[PBEsol + harmonic transition-state theory on rescaled r²SCAN geometries and vibrations] titanium(IV) carbide [No. 225], interstitial F diffusion, lowest-energy state has F occupying a C site with that C displaced, partial pressures of HF and H2 both 1 bar, assuming dilute solution and no compound (remark: not checked against measurements; one saddle of the network is mostly a move of host atoms, with an assumed prefactor; a lower path may have been missed): log10 permeability in atoms/(m·s) at 100 °C = -66.0, log10 permeability in atoms/(m·s) at 400 °C = -28.0, log10 permeability in atoms/(m·s) at 800 °C = -10.4
[PBEsol + harmonic transition-state theory on rescaled r²SCAN geometries and vibrations] Re [P63/mmc], F migration by the interstitial mechanism, in the fastest direction, along [001], under 1 bar of F2, as if the solution stayed dilute and no compound formed (remark: not checked against measurements; reaching this path from the most stable site may cost more): log10 permeability in atoms/(m·s) at 100 °C = -24.2, log10 permeability in atoms/(m·s) at 400 °C = -5.5, log10 permeability in atoms/(m·s) at 800 °C = 3.2
[PBEsol + harmonic transition-state theory on rescaled r²SCAN geometries and vibrations] iridium monosilicide [No. 62], interstitial He diffusion, kick-out of Si by He, fastest direction [010], p(He) = 1 bar, dilute limit, no compound formation (remark: not checked against measurements; the barrier within one plane is at rougher settings; one hop wasn't confirmed by a DFT saddle, so a barrier may be higher): log10 permeability in atoms/(m·s) at 100 °C = -42.6, log10 permeability in atoms/(m·s) at 400 °C = -16.5, log10 permeability in atoms/(m·s) at 800 °C = -4.3
[RPBE + harmonic transition-state theory on rescaled r²SCAN geometries and vibrations] gold [No. 225], interstitial C diffusion, in 1 bar CH4 + 1 bar H2, dilute limit assumed, compound phases excluded (remark: the same calculation in r2SCAN missed its lab check on diffusivities): log10 permeability in atoms/(m·s) at 100 °C = -48.3, log10 permeability in atoms/(m·s) at 400 °C = -14.3, log10 permeability in atoms/(m·s) at 800 °C = 1.8
[RPBE + harmonic transition-state theory on rescaled r²SCAN geometries and vibrations] vanadium aluminium carbide [No. 194], interstitial O diffusion, direction of highest diffusivity, in the (001) plane, exposed to O2 at 1 bar, treated as a dilute solid solution with no compound precipitation (remark: not checked against measurements; one saddle of the network is mostly a move of host atoms, with an assumed prefactor; beyond the dilute limit, so only a formal value): log10 permeability in atoms/(m·s) at 100 °C = 27.8, log10 permeability in atoms/(m·s) at 400 °C = 23.3, log10 permeability in atoms/(m·s) at 800 °C = 21.2
[r²SCAN+rVV10 + harmonic transition-state theory on rescaled r²SCAN geometries and vibrations] Os [P63/mmc], F migration by the interstitial mechanism, in the fastest direction, along [001], under 1 bar each of HF and H2, as if the solution stayed dilute and no compound formed (remark: not checked against measurements; reaching this path from the most stable site may cost more): log10 permeability in atoms/(m·s) at 100 °C = -101.3, log10 permeability in atoms/(m·s) at 400 °C = -48.2, log10 permeability in atoms/(m·s) at 800 °C = -23.5
[PBEsol + harmonic transition-state theory on rescaled r²SCAN geometries and vibrations] titanium disilicide [No. 63], interstitial Cl diffusion, migration through the Si site with Cl kicking out its occupant, in the [001] direction of maximum diffusivity, HCl/H2 atmosphere at 1 bar per gas, extrapolated from infinite dilution without compound formation (remark: not checked against measurements; one hop wasn't confirmed by a DFT saddle, so a barrier may be higher; reaching this path from the most stable site may cost more): log10 permeability in atoms/(m·s) at 100 °C = -84.9, log10 permeability in atoms/(m·s) at 400 °C = -39.3, log10 permeability in atoms/(m·s) at 800 °C = -18.1
[r²SCAN + harmonic transition-state theory] Ta2AlC [No. 194], interstitial B diffusion, resting configuration: B substituting for C, displaced C atom pushed off its site, maximum-diffusivity direction within the (001) plane, P_B2H6 = P_H2 = 1 bar, dilute solution assumed, no compound formed (remark: not checked against measurements; the lowest interstitial has a host atom off its site, which may take a high barrier to reach; in the undisturbed crystal it would dissolve less, bind to vacancies more strongly and perhaps move faster; reaching this path from the most stable site may cost more): log10 permeability in atoms/(m·s) at 100 °C = -3.0